Simulation summary

bare Ta(110), ordered monolayer of the phosphonic acid C6H7O3P (R-PO(OH)2 → RPO3H* + ½ H2, R = phenyl)
functional: optB88-vdW on rev-vdW-DF2 geometries
remark: not checked against measurements; a small difference, which magnifies errors
energy change per molecule added on taking the packing density from 3.72 to 4.35 per nm² (negative if energy is released): -3.6 eV